{"compound": "RbInS₂", "space_group": "No. 122", "system": "(1 1 0) surface plane, 10.4 Å film", "method": "LDA", "remark": "doubtful: it includes the strain energy of another functional's geometry", "surface energy per unit area [J m⁻²]": 0.45}